{"formula": "a-TiO2 (4.1 OH/nm²)", "case": "tricarbonyl(trimethylenemethane)ruthenium adsorbed, 1.46 nm² cell, gas at 10 Pa", "xc": "transition-state theory on rev-vdW-DF2//r2SCAN+rVV10", "remark": "not checked against measurements; one patch of a glass that a learned potential made", "log10(θ) at adsorption-desorption equilibrium for the intact molecule, 250 °C, reactions ignored": -7.6}
{"formula": "a-Al2O3 (7.2 OH/nm²)", "case": "H2 adsorbed on a full inhibitor layer of pyrrole (bound by pyrrole + OH* → C4H4N* + H2O; 2.7 per nm²), 1.11 nm² cell, gas at 10 Pa", "xc": "transition-state theory on r2SCAN+rVV10", "remark": "this method missed its lab check on layers' densities and losses; one patch of a glass that a learned potential made; the slab has a lower form", "log10(θ) at adsorption-desorption equilibrium for the intact molecule, 250 °C, reactions ignored": -8.2}